DFT results

According to MACE-MPA-0 (machine-learned potential), Zn$_{2}$Au$_{2}$Pd [R$\bar{3}$m] (-1% biaxial strain in the (0001) plane) has a ΔE vs. the undeformed cell of 1.948 meV atom⁻¹ and an average in-plane stress (σ$_{xx}$ + σ$_{yy}$)/2 (tensile > 0) of -1.933 GPa.
At the hybrid DFT (HSE06) level, W2TaMo3 [P2/m] (on the lattice of Ti2TaMo3) shows a theoretical band gap of 0.00 eV.
According to DFT (LDA), CdSn$_{2}$Pb$_{2}$Te$_{5}$ [P3m1] (remark: doubtful) has a CBM effective mass of 0.17 m_0.
According to DFT (r2SCAN), InTlFrCl$_{3}$ [Cmmm] has an average distance from In to its 6 nearest neighbors of 3.308 angstrom.
According to AM05, Al$_{3}$MgSr$_{2}$ [Cm] has a heat of formation of -0.20 eV/atom.
At the DFT (r2SCAN) level, PtZrGe [F$\bar{4}$3m] (at 3 GPa) shows a lattice constant a of 6.133 angstrom, a density ρ of 10.34 g/cm3, an average nearest-neighbor distance ⟨d$_{NN}$⟩ of 2.656 angstrom, a smallest first-neighbour distance of zirconium of 2.656 angstrom, a longest Zr–X distance (X = first-shell neighbor) of 2.656 angstrom and a change in cell volume of -1.806 %.
According to PET-MAD-S 1.6 (machine-learned potential), Al$_{4}$P$_{3}$Sb [R3m] (+1.2% uniaxial strain along [0001]) has a ΔE vs. the undeformed cell of 1.206 meV atom⁻¹ and an axial stress under uniaxial loading (tensile positive) of 1.485 GPa.
According to DFT (r2SCAN), TaTiC$_{2}$ [R3m] has a density ρ of 9.627 g/cm3, an average nearest-neighbor distance ⟨d$_{NN}$⟩ of 2.181 angstrom, a lattice constant a of 3.075 angstrom, a cell parameter along the c axis of 15.98 angstrom and a mean distance d$_{avg}$ of the 6 nearest atoms from the Ta site of 2.244 angstrom.
According to DD-r²SCANH, Mg2Cd3S4Se [Imm2] has a theoretical direct band gap of 3.329 eV.
According to HSE12s, SnY$_{2}$MgN$_{4}$ [I$\bar{4}$2m] has an elastic modulus C$_{13}$ of 110.4 GPa, an elastic modulus C$_{33}$ of 141.2 GPa, an elastic modulus C$_{44}$ of 57.65 GPa, a VRH Poisson's ratio of 0.353, a longitudinal sound velocity v$_{l}$ (polycrystalline) of 6.000 km/s and a polycrystalline transverse sound velocity of 2.860 km/s.
At the EAM (force field) level, NiAg [Pm$\bar{3}$m] shows a volume per atom of 14.5 Å³/atom.
At the DFT (LDA) level, CdZn$_{3}$Ba$_{2}$O$_{6}$ [C2] (remark: doubtful: it includes the strain energy of another functional's geometry) shows a heat of formation of -1.99 eV/atom.
According to DFT (PBEsol), Sn4HgSeTe4 [R3m] (remark: without LO-TO splitting) has an ω$_{max}$(Γ) of 133 cm-1.
According to DFT (r2SCAN), ZnBeS$_{2}$ [P3m1] has a lattice constant a of 3.619 angstrom, a cell parameter along the c axis of 5.992 angstrom, a density ρ of 3.383 g/cm3, an average nearest-neighbor distance ⟨d$_{NN}$⟩ of 2.168 angstrom, a smallest first-neighbour distance of sulfur of 2.100 angstrom and a longest S–X distance (X = first-shell neighbor) of 2.315 angstrom.
According to optB88-vdW, Zn$_{4}$SSe$_{2}$Te [Cm] has a theoretical band gap of 1.05 eV.
According to DFT (PBEsol), Y2Ni2In [Immm] has a DOS near E$_{F}$ (about ±0.2 eV) of 0.737 states/eV per atom.
At the PBEsol+D3(BJ) level, H$_{6}$S$_{2}$IBr [R3m] (remark: doubtful: it relaxed to a cell whose proportions differ from the given one's by over 8%) shows a volume per atom of 15.0 Å³/atom.
At the DFT (r2SCAN) level, AgScTe$_{2}$ [P$\bar{4}$2$_{1}$m] shows a lowest ω$_{opt}$(Γ) (< 0 if imaginary) of 41.60 cm-1, a direction-averaged lattice contribution to the thermal conductivity at 300 K of 1.149 W/(m·K), a κ$_{L}$ (⊥ c, 300 K) of 1.151 W/(m·K), a c-axis κ$_{lat}$ at 300 K of 1.144 W/(m·K) and an average lattice thermal conductivity of the isotopically pure crystal at 300 K of 1.151 W/(m·K).
At the rVV10 level, AuF2 [Cmce] shows a volume per atom of 15.7 Å³/atom.
According to PBEsol+D3(BJ), GaLaOSeS [P2$_{1}$/m] has a theoretical band gap of 1.69 eV.
According to SOGGA, BiCdRbBr$_{3}$Cl$_{3}$ [P1] has a lowest ω$_{opt}$(Γ) (< 0 if imaginary) of 25.09 cm-1.
According to hybrid DFT (HSE06), IrCdRbH$_{6}$ [F$\bar{4}$3m] has a density ρ of 6.204 g/cm3, an average nearest-neighbor distance ⟨d$_{NN}$⟩ of 1.890 angstrom, a lattice constant a of 7.513 angstrom and a mean distance d$_{avg}$ of the 12 nearest atoms from the Rb site of 2.665 angstrom.
According to DFT (LDA), ilmenite-type CuVO3 [R-3] has a volume per atom of 9.5 Å³/atom.
According to hybrid DFT (HSE06), Ag2PbCdCl6 [R3] (remark: without LO-TO splitting) has an ω$_{max}$(Γ) of 242 cm-1.